Computed values

MgNi2O4 (Cmcm, no. 63), cobalt atom occupying a nickel lattice site, site fraction 1/12 by DFT (PBEsol) → DOS within ~0.4 eV of EF 0.416 states/eV per atom, spin polarization near the Fermi level 6.18 %, total spin magnetic moment of the cell 10.69 Bohr magnetons, maximum atom-resolved spin moment 0.793 Bohr magnetons
ordered Hg0.5Zn0.5S0.5Te0.5 (P-4m2, no. 115) by DFT (r2SCAN) → E_form -0.4 eV/atom
Mg5AgIn4(110) surface (P4/mmm, no. 123), film thickness 4.6 Å by hybrid DFT (HSE06) (remark: doubtful) → E_vac − EF 3.9 eV
V2Rh3 (Immm, no. 71) by PET-MAD-S 1.6 (machine-learned potential) (remark: without LO-TO splitting) → maximum zone-center phonon frequency (no LO-TO splitting) 255 1/cm
HfGeO4 (C2/c, no. 15), neutral interstitial oxygen, 24 atoms per supercell, pure elements as reference by MS2 (remark: doubtful: it includes the strain energy of another functional's geometry) → formation energy 2.2 eV
LaScGa6 (P4/mmm, no. 123), aluminum atom occupying a gallium lattice site (next to 8 Ga, 2 La and 2 Sc), site fraction 1/24 by DFT (PBEsol) → substitution energy E_sub 0.2 eV
ordered Cd0.25Zn0.75S0.5Te0.5(11-20) surface (P3m1, no. 156), film thickness 8.3 Å by HISS+SOC → computed band gap 2.7 eV
Sr2LiPd4Sb3 (P-4m2) by DFT (r2SCAN) → DOS within ~0.4 eV of EF 0.412 states/eV per atom
TaVO5 (P4/n, no. 85), tungsten atom occupying a tantalum lattice site, site fraction 1/4 by r²SCANh (remark: doubtful: the k-mesh, or the interpolation on it, may be too coarse) → computed width of the largest electronic gap close to EF 2.322 eV, total spin magnetic moment of the cell 0.500 Bohr magnetons, maximum atom-resolved spin moment 0.111 Bohr magnetons
Nb3MoAl4 (I4mm, no. 107) by DFT (r2SCAN) → E_form -0.2 eV/atom
Ba8RhAu2Cu (P2/m, no. 10), neutral barium vacancy (next to 2 Au and 1 Rh), 24 atoms per supercell, pure elements as reference by PET-OMat-S (machine-learned potential) → formation energy 1.7 eV
Pb6SSe2Te3 (P3m1), I substituting for Se (site 2 of 2), 1 in 8 by SOGGA (remark: doubtful: it includes the strain energy of another functional's geometry) → substitution energy E_sub 0.2 eV
SrNi12B6 (R-3m, no. 166), gold atom occupying a nickel lattice site (3-fold site), 4.17% Au-doped by DFT (LDA) → DOS within ~0.4 eV of EF 0.490 states/eV per atom
Hf2ZrC2N (P-3m1), (11-20) surface, 8.1 Å film by hybrid DFT (HSE06) (remark: doubtful: it includes the strain energy of another functional's geometry) → γ_surf 3.5 J/m²
Ru2Co3Al5 (P4/mmm, no. 123) by PET-OMat-S (machine-learned potential) → E_form -0.6 eV/atom
Sc6Ga2N (Fm-3m, no. 225) by DFT (PBEsol) → DOS within ~0.2 eV of EF 0.806 states/eV per atom, GH 58.95 GPa, Young's modulus (Voigt–Reuss–Hill average) 143.8 GPa, elastic stiffness constant C11 148.6 GPa, elastic stiffness constant C12 53.96 GPa, elastic stiffness constant C44 68.29 GPa
Rb2AuCuTe2, (100) slab, slab thickness of about 8 Å, indexed in the ordered cell, Rb atoms nearest the surface replaced with K by HISS → computed band gap 2.4 eV
CoCrO4(110) surface (Cmcm, no. 63), film thickness 4.5 Å by HSE12s → magnetic moment per atom 0.5 μ_B/atom
Sc2Se3 (R-3c) by DFT (r2SCAN) → cell volume per atom 24 Å³ per atom
ZrTiAs2 (P-3m1), (11-20) surface, 3.7 Å film by SG4 → DOS within ~0.2 eV of EF 0.622 states/eV per atom
Mg3Y2Co2(100) surface (Cmmm, no. 65), film thickness 3.7 Å by DFT (r2SCAN) → computed band gap 0.0 eV
CaRhSn2(001) surface (Cmcm, no. 63), film thickness 7.5 Å by DFT (LDA) → E_vac − EF 3.9 eV
triclinic CaGe2O5, arsenic atom occupying a germanium lattice site (site 3 of 3), site fraction 1/8 by mBEEF → total spin magnetic moment of the cell 1 Bohr magnetons, maximum atom-resolved spin moment 0.253 Bohr magnetons
c-Zr3N4, gadolinium atom occupying a zirconium lattice site, site fraction 1/12 by PBEsol+SOC (remark: doubtful) → total spin magnetic moment of the cell 6.85 Bohr magnetons, maximum atom-resolved spin moment 6.682 Bohr magnetons, largest orbital moment magnitude on any atom 0.008 Bohr magnetons
Li2CN2(100) surface (I4/mmm, no. 139), film thickness 5.5 Å by DFT (PBEsol) → conduction band minimum below the vacuum level 1.5 eV
Rb2PdAgF6 (I4/mmm), neutral Rb interstitial, 30-atom cell by DFT (PBEsol) → largest displacement magnitude among host-lattice atoms 0.627 Å
Mg2CdZn3S6 (Cm, no. 8), neutral cadmium antisite on the magnesium site (site 2 of 2), 24 atoms per supercell, pure elements as reference by hybrid DFT (HSE06) → formation energy 1.7 eV
BaGa3Si (I4mm, no. 107), neutral silicon vacancy, supercell size: 45 atoms by DFT (r2SCAN) → average displacement of first-nearest-neighbor atoms away from the defect site -0.024 Å, largest displacement magnitude among host-lattice atoms 0.099 Å
IrAl2 (P-62m), (10-10) surface, 6.1 Å film by HISS (remark: doubtful) → E_vac − EF 4.8 eV
3C-SiC (F-43m), Nb substituting for Si, 1 in 27 by MVS → computed width of the largest electronic gap close to EF 1.810 eV, computed E_gap (HOMO-LUMO) 0.000 eV [observed: undoped SiC (3C, F-43m): band gap = 2.36 eV (300 K)]
Th2NAsO (P3m1, no. 156), carbon atom occupying a nitrogen lattice site, site fraction 1/6 by hybrid DFT (HSE06) → cell length a 4.059 Å, lattice constant c 6.952 Å, average of the 4 shortest interatomic distances from the doping site 2.469 Å, change in cell volume per atom 0.568 %
RbAuSeS2 (C2/c), (100) surface, 9.1 Å film by DFT (r2SCAN) (remark: doubtful: the cells may differ in a second way, such as a distortion that only some of them made, so their differences needn't come from the stated change) → γ_surf 0.2 J/m²